When CrMnP2 in Pmn21 is calculated with r²SCAN, the Cr 3d partial density of states at the Fermi level per eV per Cr atom is 0.40, the Mn 3d partial density of states at the Fermi level per eV per Mn atom is 0.24 and the P 3p partial density of states at the Fermi level per eV per P atom is 0.13.
We ran r²SCAN on monoclinic ZrMnZn<sub>11</sub> in C2/m and found that its Zr 4d partial density of states at the Fermi level per eV per Zr atom is 0.91, its Mn 3d partial density of states at the Fermi level per eV per Mn atom is 0.54 and its Zn 3d partial density of states at the Fermi level per eV per Zn atom is 0.006.
When hexagonal Mg<sub>3</sub>IrPt<sub>2</sub>In<sub>3</sub> in P-62m is calculated with r²SCAN, the Ir 5d partial density of states at the Fermi level per eV per Ir atom is 0.69, the Pt 5d partial density of states at the Fermi level per eV per Pt atom is 0.17, the In 5s partial density of states at the Fermi level per eV per In atom is 0.073 and the In 5p partial density of states at the Fermi level per eV per In atom is 0.40.
When tetragonal Ca<sub>2</sub>Ni<sub>4</sub>Sn<sub>3</sub>Ge in P-4m2 is calculated with r²SCAN, the Ca 3d partial density of states at the Fermi level per eV per Ca atom is 0.36, the Ni 3d partial density of states at the Fermi level per eV per Ni atom is 0.58, the Sn 5s partial density of states at the Fermi level per eV per Sn atom is 0.038, the Sn 5p partial density of states at the Fermi level per eV per Sn atom is 0.46, the Ge 4s partial density of states at the Fermi level per eV per Ge atom is 0.036 and the Ge 4p partial density of states at the Fermi level per eV per Ge atom is 0.36.
We ran r²SCAN+U on monoclinic U<sub>2</sub>Am<sub>3</sub>O<sub>10</sub> in C2/m and found that its U 6d partial density of states at the Fermi level per eV per U atom is 0.019, its U 5f partial density of states at the Fermi level per eV per U atom is 0.48, its Am 6d partial density of states at the Fermi level per eV per Am atom is 0.014, its Am 5f partial density of states at the Fermi level per eV per Am atom is 1.46 and its O 2p partial density of states at the Fermi level per eV per O atom is 0.11.
When hexagonal CuSe<sub>2</sub> (copper diselenide) in P6<sub>3</sub>/mmc is calculated with r²SCAN, the Cu 3d partial density of states at the Fermi level per eV per Cu atom is 0.35 and the Se 4p partial density of states at the Fermi level per eV per Se atom is 0.52.
When Ba2Pt6ZnAs in C2/m is calculated with r²SCAN, the Ba 5d partial density of states at the Fermi level per eV per Ba atom is 0.15, the Pt 5d partial density of states at the Fermi level per eV per Pt atom is 0.30, the Zn 3d partial density of states at the Fermi level per eV per Zn atom is 0.020, the As 4s partial density of states at the Fermi level per eV per As atom is 0.048 and the As 4p partial density of states at the Fermi level per eV per As atom is 0.38.
We ran r²SCAN on orthorhombic LaY<sub>2</sub>Pt<sub>2</sub>AgIn<sub>3</sub> in Amm2 and found that its La 5d partial density of states at the Fermi level per eV per La atom is 0.64, its La 4f partial density of states at the Fermi level per eV per La atom is 0.072, its Y 4d partial density of states at the Fermi level per eV per Y atom is 0.58, its Pt 5d partial density of states at the Fermi level per eV per Pt atom is 0.16, its Ag 4d partial density of states at the Fermi level per eV per Ag atom is 0.046 and its In 5s partial density of states at the Fermi level per eV per In atom is 0.030.
When monoclinic MnCrS<sub>4</sub> in P2/m is calculated with r²SCAN+rVV10, the Mn 3d partial density of states at the Fermi level per eV per Mn atom is 0.078, the Cr 3d partial density of states at the Fermi level per eV per Cr atom is 0.51 and the S 3p partial density of states at the Fermi level per eV per S atom is 0.37.
We ran r²SCAN on LiNb10O18 in P21/c and found that its Nb 4d partial density of states at the Fermi level per eV per Nb atom is 0.57 and its O 2p partial density of states at the Fermi level per eV per O atom is 0.042.
When tetragonal Sr<sub>2</sub>PdAu<sub>3</sub>Sn<sub>4</sub> in P-4m2 is calculated with r²SCAN, the Sr 4d partial density of states at the Fermi level per eV per Sr atom is 0.42, the Pd 4d partial density of states at the Fermi level per eV per Pd atom is 0.32, the Au 5d partial density of states at the Fermi level per eV per Au atom is 0.11, the Sn 5s partial density of states at the Fermi level per eV per Sn atom is 0.081 and the Sn 5p partial density of states at the Fermi level per eV per Sn atom is 0.52.
We ran r²SCAN on Sc5Zn4Ga in P4/mmm and found that its Sc 3d partial density of states at the Fermi level per eV per Sc atom is 1.12, its Zn 3d partial density of states at the Fermi level per eV per Zn atom is 0.020, its Ga 4s partial density of states at the Fermi level per eV per Ga atom is 0.015 and its Ga 4p partial density of states at the Fermi level per eV per Ga atom is 0.20.